{"formula": "Mg2BeSe3", "sg": "Cmc2_1", "xc": "DD-r2SCANH with spin-orbit coupling", "energy by which the lowest direct gap exceeds the band gap with the DD-r2SCANH functional [eV]": 0.00}